DFT results

DFT (PBE) gives Li3NaH8O4Cl4 (space group C2/m) an average distance from Li to its 2 nearest neighbors of 2.051 Å and an average distance from Na to its 2 nearest neighbors of 2.400 Å.